{"formula": "ordered In0.5Al0.5Sb", "sg": "P-4m2", "case": "neutral Al vacancy (V_{Al}), 32 atoms per supercell, pure elements as reference", "xc": "DFT (PBE)", "remark": "doubtful: it includes the strain energy of another functional's geometry", "E_form [eV]": 1.4}
{"formula": "CaSc2CO2", "sg": "I4/mmm", "xc": "DFT (PBE)", "elastic stiffness c33 [GPa]": 182.3, "elastic stiffness c44 [GPa]": 44.11}